Simulation summary

Compound; Space group; Case; Method; Remark; Result
ordered Mg0.5Hg0.5SnAs2; No. 82; O_As; r2SCAN+rVV10 with HSE06 band edges; -; "(+/0) level relative to the valence band maximum 0.45 eV; (+/0) level's depth below the conduction band minimum 0.00 eV"
SnZnCuAgTe4; No. 82; Zn_Cu; r2SCAN+rVV10 with HSE06 band edges; -; "(+/0) level relative to the valence band maximum 0.43 eV; (+/0) level's depth below the conduction band minimum 0.01 eV"
enargite-type Cu3PSe4; -; N_Se, at (0, 0.15, 0.62), Wyckoff 2a; r2SCAN with HSE06 band edges; -; "(0/-) level relative to the valence band maximum 0.04 eV; (0/-) level's depth below the conduction band minimum 1.02 eV"
Nb2Mg3O8; No. 64; Va_O, Wyckoff position 8f (0, 0.24, 0.23); r2SCAN with HSE06 band edges; further charges may be stable; "(2+/+) level relative to the valence band maximum 4.22 eV; (2+/+) level's depth below the conduction band minimum 1.89 eV; (0/-) level relative to the valence band maximum 5.46 eV; (0/-) level's depth below the conduction band minimum 0.65 eV"
4H-SiC; -; B_C-Va_C complex; HSE06 hybrid DFT; at or just beyond a band edge in HSE06; "(-/2-) level relative to the valence band maximum 3.16 eV; (-/2-) level's depth below the conduction band minimum -0.02 eV"
sulvanite VCu3S4; No. 215; vanadium-on-Cu antisite defect; HSE06 hybrid DFT; -; "(+/0) level relative to the valence band maximum 0.67 eV; (+/0) level's depth below the conduction band minimum 1.36 eV; (0/-) level relative to the valence band maximum 1.40 eV; (0/-) level's depth below the conduction band minimum 0.64 eV"
alpha-WLa2O6; -; Va_La, at (0, 0.04, 0), Wyckoff 2a; r2SCAN with HSE06 band edges; further charges may be stable; "(0/-) level relative to the valence band maximum 1.57 eV; (0/-) level's depth below the conduction band minimum 2.77 eV; (-/3-) level relative to the valence band maximum 1.61 eV; (-/3-) level's depth below the conduction band minimum 2.73 eV"
ZnBaP2O7; No. 2; O_i; HSE06 hybrid DFT; further charges may be stable; "(+/0) level relative to the valence band maximum 1.24 eV; (+/0) level's depth below the conduction band minimum 5.26 eV; (0/2-) level relative to the valence band maximum 2.96 eV; (0/2-) level's depth below the conduction band minimum 3.55 eV"